DFT results

Task: estimate the rev-vdW-DF2 result for SnWMoS6 (P3m1).
Answer: volume 19 Å³ per atom

Task: estimate the r2SCAN+SOC result for CdCu8 (I4/mmm).
Answer: energy of formation 0.0 eV per atom

Task: estimate the rev-vdW-DF2 result for HfVSn2S8 (P3m1) (+0.5% biaxial strain in the (0001) plane).
Answer: lattice constant a 3.597 Å, lattice constant c 23.02 Å, density 4.658 g/cm³, mean distance to the nearest neighbour 2.530 Å, shortest distance from Hf to its first shell of neighbours 2.539 Å and longest distance from Hf to its first shell of neighbours 2.539 Å

Task: estimate the revTPSS result for rhombohedral WS2 (remark: doubtful: it includes the strain energy of another functional's geometry).
Answer: energy relative to the trigonal prismatic (2H) structure 1.34 meV/atom